First-principles data

amorphous In-Ga-Zn oxide (In:Ga:Zn = 10:1:1), Zn atom (bonded to 5 O; to 4 O without the defect; 3.89 Å from the defect) at an O vacancy holding two H (charge 0; as two H on metals; the missing O was bonded to 3 In and 1 Ga; nearest metals Ga at 1.8 Å, In at 2.3 Å, In at 2.4 Å, In at 2.5 Å and In at 3.6 Å) by LAK on r2SCAN geometries (remark: such values missed their lab check; a learned potential made the glass; includes a lasting rearrangement of the glass) → quadrupole coupling C_Q of ⁶⁷Zn 18.4 MHz
F2/GaN(0001) with NH2 and NH3 on the top-layer Ga atoms in a 3:1 ratio, coverage 0.95 per nm², reacted: split into F (unbound) and F (on Ga), 1 F-F bond opened by r2SCAN+rVV10 (remark: not checked against measurements; the slab has an unscreened polarization field; other products may be lower) → reactive adsorption energy from the gas (negative if exothermic) -5.36 eV
gaseous NiH(iPr-amd), name: (N,N'-diisopropylacetamidinato)hydridonickel by PBE0-D3(BJ)//ωB97X-D3(BJ) (remark: not checked against measurements; a ground state's spin is unsure) → adiabatic ionization energy 7.07 eV
gas-phase dissociative ionization e⁻ + Sn(OH)(iPr-amd) → Sn(iPr-amd)⁺ + OH + 2 e⁻, iPr-amd: N,N'-diisopropylacetamidinato by PBE0-D3(BJ)//ωB97X-D3(BJ) (remark: not checked against measurements) → thermochemical threshold energy at 0 K 9.30 eV
a-In–Ga–Zn–O with cation ratio In:Ga:Zn = 3:1:1, In atom (bonded to 4 O; 3.09 Å from the defect) at interstitial H (charge -1; as a hydroxyl; nearest metals Ga at 2.5 Å, In at 2.7 Å, Ga at 2.7 Å, In at 2.9 Å and Ga at 3.1 Å) by DFT-r2SCAN (remark: not checked against measurements; a learned potential made the glass; it may ionize in a larger cell; metals trap two of the electrons, and in HSE06 such forms are almost never as stable as charge +1; includes a lasting rearrangement of the glass; without the cell's charged background, about 0.2 eV higher per unit of positive charge; with the core hole its sign may differ) → initial-state In 1s binding-energy shift (relative to its element's mean in the defect-free film) -0.14 eV, initial-state In 1s binding-energy shift (relative to the same atom without the defect) 0.03 eV
bcc-Mo Σ17(530)[001] STGB (solute: Ta), substituting for Mo, 3.46 solute atoms per nm² by LAK + Landauer transport (remark: the same calculation in r2SCAN missed its lab check on pure metals' clean boundaries; may not be converged) → specific resistance added to the clean boundary's 0.089 fΩ m², specific resistance 1.03 fΩ m², mean electron reflection probability 54.3 %, Landauer conductance per area 0.5290 ×10¹⁵ S/m²
CaF2 (Fm-3m), O on F's site, net spin 1 μB at charge +2 and 0 μB at charge +1 by DFT-HSE06 → mass-weighted displacement ΔQ between the charge states (+2/+1) 4.25 amu^½ Å, largest displacement of an atom between the charge states (+2/+1) 0.42 Å
CoSi2 (Fm-3m), interstitial O, another low site, O next to 2 Si and 2 Co, 1.33 Å from the nearest ideal Si site by PBEsol on rescaled r2SCAN geometries (remark: not checked against measurements) → relative energy (above r2SCAN's most stable site, which has O next to 2 Si, host Co displaced off the lattice sites; without zero-point energy) 0.08 eV